| Crystal | Space group | Method | Surface formation energy [J m-2] |
|---|---|---|---|
| Ag1 Cu8(411) | I4/mmm, tetragonal | r2SCAN | 1.57 |
| Mg3 Te4 Zn1(331) | P4̄3m, cubic | r2SCAN | 0.45 |